Formula & System & Functional & Remark & Result \\
\hline
bare monoclinic HfO2(-111) & C atom (in C9H17N2Zr; bonded to 3 H and N; 1.7 Å above the adsorbate-free surface's top heavy atom; one of 3 alike) of the adsorbed product of the step ZrCp(NMe2)3 → Zr(C5H5)(NMe2)2* + NMe2*, coverage 0.76 per nm² & r2SCAN ΔSCF on r2SCAN+rVV10 geometries & not checked against measurements; the product may have lower forms & C 1s core-level shift relative to C bonded to 3 H and N in gas-phase ZrCp(NMe2)3 -0.13 eV; initial-state part of the C 1s shift (relative to C bonded to 3 H and N in gaseous ZrCp(NMe2)3) 1.09 eV; ΔE$_{FS}$(C 1s) relative to C bonded to 3 H and N in gaseous CpZr(NMe2)3 -1.22 eV \\
hydroxylated ($\bar{1}$11) face of monoclinic-phase ZrO$_{2}$ bearing 4.5 bridging OH groups per square nanometer & C atom (in C6H18N3O3Zr; bonded to 2 H, N and O) of the adsorbed product of the step O-Zr(NMe2)3* + O3 → O-Zr(NMe2)2(NMeCH2-OOOH)* (earlier: Zr(NMe2)4 binds at O-H and loses NMe2 as HNMe2), coverage 0.75 per nm² & PBEsol ΔSCF on r2SCAN+rVV10 geometries & not checked against measurements; the product may have lower forms & core-electron binding-energy shift, C 1s, relative to C bonded to 3 H and N in Zr(NMe2)4 gas, averaged over 8 such sites 0.81 eV \\
a-SiO$_{2}$ with F coverage of 4.1 nm⁻² & C atom (bonded to 2 H, O and C; one of 3 alike) of intact adsorbed (3-aminopropyl)triethoxysilane, coverage 0.69 per nm² & PBEsol ΔSCF on r2SCAN+rVV10 geometries & not checked against measurements; one small patch, and a learned potential made the glass; the surface is metastable, as it has a lower form & core-level C 1s binding-energy shift (relative to C bonded to 2 H, O and C in gaseous APTES) 0.56 eV \\
bare wurtzite ZnO(10$\bar{1}$0) surface & C atom (in CH3; bonded to 3 H, and to Zn of the surface; one of 2 alike) of the adsorbed product of the step AlMe2* → AlMe* + Me* (earlier: AlMe3 monomer dissociates at its bond to Me), coverage 0.75 per nm² & HSE06 ΔSCF on r2SCAN+rVV10 geometries & not checked against measurements; the product may have lower forms & shift in C 1s binding energy from that of C bonded to 3 H and Al in gaseous trimethylaluminum (TMA) -1.87 eV \\
SiO$_{2}$/4H-SiC stack with (0001) and (000-1) interfaces & C atom (bonded to 4 Si at 1.85 to 2.14 Å; 3.0 Å from the defect's centre; 3.9 Å into the 4H-SiC from the interface at the Si face (0001) of 4H-SiC) at a C vacancy (charge -2; 6.4 Å into the 4H-SiC from the interface at the Si face (0001) of 4H-SiC) in a stack & HSE06 ΔSCF & atoms' shifts narrowly missed their lab check; one small model of the interface & C 1s chemical shift relative to the same atom in the absence of the defect -1.39 eV \\
clean Ir(111) surface & C atom (in C3NiO3; bonded to O and Ni, and to Ir of the surface; one of 2 alike) of the adsorbed product of the step Ni(CO)4 → Ni(CO)3* + CO*, coverage 0.98 per nm² & RPBE ΔSCF on r2SCAN+rVV10 geometries & not checked against measurements; the product may have lower forms & C 1s BE shift (adsorbate-free surface WF added, ref. C bound to O and Ni in Ni(CO)$_{4}$ gas) -2.60 eV \\
sapphire (alumina) & $\mathrm{C_{O}}$–$\mathrm{Cu_{i}}$ complex, charge -1, atom: C with 4 Al at 1.86 to 1.95 Å and 1 Cu at 1.89 Å, part of the defect & r2SCAN ΔSCF & such values missed their lab check; less sure, as charge may have moved towards the hole & ΔE$_{B}$(C 1s) relative to C_Al (q = +1) -12.85 eV; C 1s XPS shift due to final-state effects (referenced to carbon substituting for aluminum in the +1 charge state) -0.75 eV \\